crystal	symmetry	case	functional	remark	result
transition state for conversion of SiH2F2 and H2 into SiH3F and HF by homogeneous vapor-phase protonolysis	-	on the singlet surface	ωB97X-D3(BJ)	-	length of the Si-F bond being cleaved 1.93 Å; Si–F Mayer BO (bond being broken) 0.54; hydrogen–hydrogen separation in the breaking bond 0.97 Å; Mayer bond order (MBO) of the H–H bond being broken 0.45; r(Si–H) for the bond being formed 1.68 Å; Mayer bond order between the bond-forming Si and H atoms 0.50
a-In–Ga–Zn–O with cation ratio In:Ga:Zn = 1:1:2	-	O atom (bonded to 1 In and 3 Zn; 2.56 Å from the defect) at an O vacancy with one H 2.1 Å away (charge -1; as H on metal; the missing O was bonded to 1 Ga and 3 Zn; the metals nearest to the vacant site are Ga at 1.5 Å, Zn at 1.7 Å, Zn at 1.8 Å, Zn at 2.0 Å and Zn at 3.3 Å)	r2SCAN meta-GGA	such values missed their lab check; a learned potential made the glass; it may ionize in a larger cell; metals trap two of the electrons, and in HSE06 such forms are almost never as stable as charge +1	electric quadrupole coupling constant C_Q of the O-17 nucleus -2.21 MHz; EFG asymmetry parameter η 0.81
trigonal YOF	-	Pb replacing Y	DD-RSH-CAM	-	shortest Pb–O bond length, q = +1 2.05 Å; magnitude of the Pb displacement from its lattice site for defect charge +1 0.14 Å; shortest Pb–O bond length, q = -1 2.33 Å; magnitude of the Pb displacement from its lattice site for defect charge -1 0.03 Å
2H-WS2	P63/mmc	Ta on W's site next to a vacancy of W, 2H polytype, at the measured lattice, charge -1, atom: Ta with 6 S at 2.40 to 2.46 Å and 1 W at 3.05 Å, part of the defect	HSE06 ΔSCF on r2SCAN geometries	such values missed their lab check, which had only other elements; the frozen core may make Ta's shifts 10 to 20% too large	ΔE_B(Ta 4f) relative to Ta_W (q = -1) 0.38 eV
bixbyite Y2O3	-	interstitial H, spin magnetic moments of 1 and 0 μB in charge states 0 and -1, respectively, metastable in charge state 0	DD-r2SCAN	one charge is never the lowest (negative U); the host also self-traps holes; such barriers missed their lab check, and real ones can be far lower	Marcus hole-capture barrier, q = -1 0.16 eV
a free-standing (010) film of 6 cation layers cut from polar orthorhombic (Pca21) Hf0.5Zr0.5O2	-	polar axis c, Hf and Zr in alternate planes, 2×1 cell, bare, doped with 2 Y for Hf and 1 O vacancy per 53 Å² cell, dopants in the outermost cation layer	r2SCAN on r2SCAN+rVV10 geometries	the same calculation in r2SCAN+rVV10 missed its lab check; includes a rearrangement of a face with the dopants in the middle	energy change on moving Y from the middle of the film to this layer (negative if favorable) 0.088 eV per Y
precursor complex in the gas-phase ligand metathesis of SiBr4 with Al(C2H5)3 giving SiBr3CH2CH3 and Al(C2H5)2Br	-	in the singlet electronic state	ωB97X-D3(BJ)	-	aluminum–bromine distance for the bond that the reaction forms 2.81 Å; aluminum-bromine bond order from Mayer analysis for the bond that the reaction forms 0.22
zinc-blende BP	-	Ir replacing B	DD-RSH-CAM	unreliable, as a larger cell changes the relaxation energy greatly	lattice reorganization energy λ (e⁻ capture, initial q = +1) 0.30 eV; mean phonon energy ħω for electron capture at q = +1 39 meV
free-standing ZrO2 slab (parent phase: monoclinic P21/c, orientation: (-111), cation layers: 6)	-	Zn-doped in the first subsurface cation layer, 1 Zn on Zr sites and 1 oxygen vacancy per 44 Å², unpassivated	r2SCAN on r2SCAN+rVV10 geometries	the same calculation in r2SCAN+rVV10 missed its lab check	zinc segregation energy relative to the mid-slab position, negative values favorable -0.518 eV per Zn
gaseous MoCp2(OH)2	-	name: bis(cyclopentadienyl)dihydroxomolybdenum	binary-encounter-Bethe (BEB) theory on G0W0 levels//ωB97X-D3(BJ)	not checked against measurements	total electron-impact ionization cross section at 50 eV 33.6 Å²; total electron-impact ionization cross section at 70 eV 35.4 Å²; total electron-impact ionization cross section at 100 eV 34.5 Å²; total electron-impact ionization cross section at 200 eV 27.5 Å²; total electron-impact ionization cross section at 500 eV 16.2 Å²; total electron-impact ionization cross section at 1000 eV 9.83 Å²
bilayer of α-In2Se3-type Al2Te3 (fourfold side down) on α-In2Se3-type Al2Te3 (fourfold side up) sliding from AcBbA BaAcB to AcBbA CbBaC stacking	-	stacking notation starts at the bottom, capitals mark anions	r2SCAN+rVV10	not checked against measurements	lattice constant a (taken from the isolated layer and kept fixed) 4.085 Å; magnitude of the electrostatic potential difference between the vacua on either side of a lone α-In2Se3-type Al2Te3 layer on this lattice 1.431 V; interlayer binding energy (in AcBbA CbBaC stacking) 14.67 meV/Å²; peak interlayer shear stress (out of AcBbA CbBaC stacking) 267 MPa
wurtzite GaN	P63mc	complex formed by Al replacing Ga and Si replacing Ga, charge +1, Cs symmetry, local vibrational mode: the 3rd highest of 9 found about its light atoms, mainly a stretch of N-Si	r2SCAN meta-GGA	further local modes may be missing; may lie within the host's longitudinal optical band	²⁸Si→³⁰Si isotope shift of the harmonic frequency for the defect's Si atom -5.6 cm-1; harmonic ¹⁴N → ¹⁵N isotope shift for an N atom 1.78 Å from the defect Si atom -10.4 cm-1